DFT results

barium yttrium boride (BaYB₁₂) [Fm3̄m, no. 225], neutral yttrium self-interstitial, 56-atom supercell, referenced to the pure elements | HSE06 hybrid DFT (remark: doubtful: it includes the strain energy of another functional's geometry) | formation energy 4.5 eV
Pt₃Se₄Te₂, neutral missing platinum atom (next to 3 Se and 3 Te) in a sheet, 27-atom supercell, referenced to the pure elements | DFT-LDA (remark: doubtful: it includes the strain energy of another functional's geometry) | formation energy 2.8 eV
LaInPo2 [Amm2], neutral In-on-La antisite, 24-atom cell, from the pure elements | r2SCAN meta-GGA | formation energy 4.0 eV
silver tin selenide (Ag₄SnSe₅) [I4/m, no. 87], neutral missing silver atom, 40-atom supercell, referenced to the pure elements | optPBE-vdW (remark: doubtful: it includes the strain energy of another functional's geometry) | formation energy 0.5 eV
Mn₂IrRhCo₂Al₂ [P4̄m2, no. 115], neutral antisite manganese on the rhodium sublattice, 32-atom supercell, referenced to the pure elements | DFT (PBEsol) (remark: doubtful) | formation energy 0.8 eV
intermetallic TaCu₃ [P4/mmm, no. 123], neutral missing copper atom (13-fold site), copper-rich, 32 atoms/cell | DFT (PBEsol) | formation energy 1.5 eV
TaNb3V2C3 [P3m1], neutral Nb-on-Ta antisite, 36-atom cell, from the pure elements | DFT (PBEsol) | formation energy 0.2 eV
Pt₃S₂Se₂Te₂ [P3m1, no. 156], neutral antisite platinum on the tellurium sublattice (site 2 of 2), 36-atom supercell, referenced to the pure elements | rev-vdW-DF2 | formation energy 1.0 eV
intermetallic YNb₂Pd₉ [P4/mmm, no. 123], neutral missing palladium atom (site 2 of 4), 24-atom supercell, referenced to the pure elements | DFT (PBEsol) | formation energy 2.2 eV
ordered Ta₀.₁₂₅Nb₀.₈₇₅ [I4/mmm, no. 139], neutral antisite tantalum on the niobium sublattice (site 1 of 3), tantalum-rich, 32 atoms/cell | r2SCAN meta-GGA | formation energy 0.0 eV
InGa3N2As2 [Pm], neutral In-on-As antisite (next to 3 Ga and 1 In), 32-atom cell, from the pure elements | r²SCAN+SOC (remark: doubtful: it includes the strain energy of another functional's geometry) | formation energy 2.4 eV
MoVS3Se [P3m1], neutral Mo vacancy (next to 3 S and 3 Se), 36-atom cell, from the pure elements | rVV10 | formation energy 5.1 eV
intermetallic YRuIn₅ [P4/mmm, no. 123], neutral yttrium self-interstitial, 28-atom supercell, referenced to the pure elements | DFT (PBEsol) | formation energy -0.3 eV
intermetallic Hf₆GaBi₂ [P6̄2m, no. 189], neutral missing bismuth atom, 27-atom supercell, referenced to the pure elements | r2SCAN meta-GGA | formation energy 3.7 eV
platinum silver bismuth oxide (PtAgBi₂O₆) [R3, no. 146], neutral nitrogen at an interstitial site, 30-atom supercell, referenced to the pure elements | DFT-LDA (remark: doubtful: it includes the strain energy of another functional's geometry) | formation energy 1.2 eV
rubidium platinum oxide (Rb₃PtO₄) [I4/mmm, no. 139], neutral missing rubidium atom (4-fold site), 32-atom supercell, referenced to the pure elements | BEEF-vdW (remark: doubtful: it includes the strain energy of another functional's geometry) | formation energy 2.6 eV
Zn7S3Te4 [Imm2], neutral S vacancy (site 2 of 2), 28-atom cell, from the pure elements | r²SCAN+D4 | formation energy 3.8 eV
Hf2Nb2CN3 [P4/mmm], neutral Nb-on-Hf antisite (next to 2 C and 4 N), 32-atom cell, from the pure elements | r2SCAN meta-GGA | formation energy 1.2 eV
intermetallic ZrPd₂Ag [P4/mmm, no. 123], neutral missing palladium atom, 32-atom supercell, referenced to the pure elements | PET-MAD-S 1.6 (machine-learned potential) | formation energy 2.1 eV
calcium niobium nitride (Ca₂NbN₃) [Cmc2₁, no. 36], neutral hydrogen at an interstitial site, 36-atom supercell, referenced to the pure elements | DFT (PBEsol) | formation energy 1.2 eV
titanium tin selenide (TiSn₄Se₁₀), neutral missing selenium atom (site 5 of 5) in a sheet, 30-atom supercell, referenced to the pure elements | r2SCAN meta-GGA | formation energy 1.4 eV
lithium strontium tantalum oxide (LiSr₃TaO₆) [R3̄c, no. 167], neutral missing tantalum atom, 44-atom supercell, referenced to the pure elements | HSE06 hybrid DFT (remark: doubtful: it includes the strain energy of another functional's geometry) | formation energy 18.4 eV
intermetallic Ca₂MgNi₂ [P4/mbm, no. 127], neutral missing magnesium atom, 30-atom supercell, referenced to the pure elements | MACE-MPA-0 (machine-learned potential) | formation energy 1.1 eV
intermetallic TiTaCr₄ [F4̄3m, no. 216], neutral missing chromium atom, 24-atom supercell, referenced to the pure elements | optPBE-vdW (remark: doubtful: it includes the strain energy of another functional's geometry) | formation energy 2.9 eV